{"compound": "freestanding (101)-oriented Hf₀.₅Zr₀.₅O₂ thin film 8 cation layers thick, cut from the ferroelectric orthorhombic Pca2_1 phase", "system": "polarization along the c axis, alternating Hf/Zr layers, per 37 Å² surface cell: 1 adsorbed H₂O per side, 1 H⁺ moved from the positive to the negative side", "method": "r²SCAN+rVV10", "remark": "not checked against measurements; sensitive to the arrangement of H; the k-mesh can miss a band edge", "electron affinity χ of the positively poled surface, referenced to the bulk conduction band minimum [eV]": 1.79, "bulk-referenced electron affinity (negative polarization face) [eV]": 2.08}
{"compound": "a free-standing (-111) film of 3 cation layers cut from monoclinic (P21/c) ZrO2", "system": "in-plane lattice relaxed, with areas as cut, bare", "method": "r²SCAN+rVV10", "remark": "not checked against measurements; the k-mesh can miss a band edge", "Eea relative to the bulk conduction-band edge (mean of both sides) [eV]": 3.01}
{"compound": "substrate-free HfO₂ film 3 cation layers thick, cut parallel to the (1̄11) plane of the monoclinic P21/c crystal", "system": "4 H₂O adsorbed on each surface per 44 Å² cell", "method": "r²SCAN+rVV10", "remark": "not checked against measurements; some molecules are loosely bound and turn easily; sensitive to the arrangement of H; the k-mesh can miss a band edge", "EEA from the bulk CB edge on the high-vacuum-level side of the film [eV]": 0.92, "electron affinity from the bulk CBM at the surface with the lower vacuum level [eV]": 0.88}